Q: What does TASK give for CdMg3ZnS2Te3 in Cm (-2.4% biaxial strain in the (001) plane)?
A: The calculated smallest direct gap is 2.749 eV.

Task: estimate the HSE result for COScY in P63mc.
Answer: calculated smallest direct gap 2.163 eV, harmonic mean of the directional hole effective masses 1.099 m_e, Hill-averaged shear modulus GH 71.30 GPa, Young's modulus (Voigt–Reuss–Hill average) 183.4 GPa, elastic modulus C11 239.3 GPa and elastic modulus C12 89.20 GPa